Simulation summary

compound  space group  theory  atomic volume [Å³ per atom]
Ag₄Pt₅  I4/mmm, No. 139  r2SCAN  16
RbSSbSe  P1̄, No. 2  r2SCAN+rVV10  33